DFT results

formula  space group  functional  result
triclinic C28H10F10  P-1, no. 2  r²SCAN+rVV10  electron DOS mass mde 4.4 m0; Nc at 300 K 2.3e+20 cm^-3; energy separation to the next conduction band 0.30 eV; mh* 6.2 m0; mdh* 7.7 m0; hole effective density of states (Nv) at 300 K 5.4e+20 cm^-3
orthorhombic Ca5Ge2As6  Pbam, no. 55  DFT (r2SCAN)  D(EF) 0.033 per eV per atom
Sr5PtAu  P21/m  DFT (r2SCAN)  Sr–Pt nearest-neighbor distance 3.05 Å; Sr–Au nearest-neighbor distance 3.16 Å
monoclinic PtAu2F8  P21/c, no. 14  DFT (r2SCAN)  electron DOS mass mde 2.1 m0; Nc at 300 K 7.5e+19 cm^-3; energy of the next same-spin conduction band above the lowest conduction band 0.11 eV; exchange splitting between the conduction band minima of the two spin channels 1.00 eV; mh* 6.8 m0; mdh* 7.8 m0
Na3La2CeS6  C2/m  r²SCAN+rVV10  number of electrons in occupied 3p states per S atom 4.8; band center ε_3p − E_VBM of occupied S states -3.09 eV
monoclinic Ca4AsTe2Br  P2/m, no. 10  r²SCAN+rVV10  computed bandgap energy 1.20 eV
orthorhombic Na3VO2S2  Pbca, no. 61  r²SCAN shifted to the HSE06 gap  static index of refraction (electronic only) 2.00; electronic dielectric constant 3.99; refractive index at a wavelength of 589 nm 2.11; optical anisotropy Δn in the long-wavelength limit 0.151; birefringence at 589 nm 0.222; constringence 10
cubic MgAl5S8  F-43m, no. 216  DFT (r2SCAN)  cell volume per atom 18.4 Å^3/atom
monoclinic SrLa5P6  C2/m, no. 12  r²SCAN+rVV10  ΔHf -1.67 eV per atom
monoclinic Ba5AsI5  C2/m, no. 12  r²SCAN+rVV10  electric field gradient Vzz at As 5.18 ×10²¹ V/m²; electric field gradient asymmetry η at the arsenic nucleus 0.38; As quadrupolar coupling constant CQ (absolute value) 38.9 MHz; highest ν_NQR(As) 19.9 MHz
rhombohedral Mg4Pd2CuAu  R-3m, no. 166  DFT (r2SCAN)  abs. cross section per particle volume (small sphere in water, 400–700 nm) 25 μm²/μm³; abs. cross section per particle volume (small sphere in water, 700–1350 nm) 1.4 μm²/μm³
Dy2AlGe2  P4/mbm  DFT (r2SCAN)  reflectivity (450 nm) 56 %; reflectivity (550 nm) 55 %; reflectivity (633 nm) 54 %; reflectivity (650 nm) 54 %
CoCr3Te8  C2/m  r²SCAN+rVV10  ΔHf -0.29 eV per atom
monoclinic Y3Ag4MnS8  C2/m, no. 12  DFT (r2SCAN)  bulk modulus K 60 GPa
rhombohedral Zn6P5  R-3c, no. 167  DFT (r2SCAN)  optical dielectric constant (real part, 633 nm) 12; imaginary part of the dielectric constant at a wavelength of 633 nm 1.6
monoclinic TiNbS4  P2/m, no. 10  r²SCAN+rVV10  abs. cross section per particle volume (small sphere in water, 400–700 nm) 19 μm²/μm³; abs. cross section per particle volume (small sphere in water, 700–1350 nm) 6.7 μm²/μm³